## Sr2TiMnO6 [Fm-3m], neutral Ti_{Sr}, 40-atom simulation cell, with respect to the elemental phases
PBE results
remark: not the ground state; doubtful: it includes the strain energy of another functional's geometry
energy of formation: 2.12 eV

## Ti3Co3Ge2Si [P-62m], As substituting for Ge, 16.7% As
PBEsol results
unit-cell edge length a: 6.071 Å
c: 3.657 Å
doped-site bond distance d_avg, averaged over the 9 nearest neighbours: 2.506 Å
per-atom volume change ΔV/V0: -0.128 %

## Sr2HfSnO6 [I4/m], (100) slab, 8.5 Å thick film
MACE-MPA-0 (machine-learned potential) results
γ_surf: 1.19 J m-2

## Ba4Mg2In2Si3Ge [Fmm2], neutral Ge_{Mg} (next to 1 Ge and 2 Si), 24-site supercell
PBEsol results
average outward displacement of the defect's nearest neighbors: -0.094 Å
greatest distance moved by any host atom: 0.331 Å